DFT results

[PET-OMat-S (machine-learned potential)] CuIn₃La₄ (No. 123): minimum optical phonon frequency ω_min at the Γ point (imaginary modes negative) = 37.10 cm⁻¹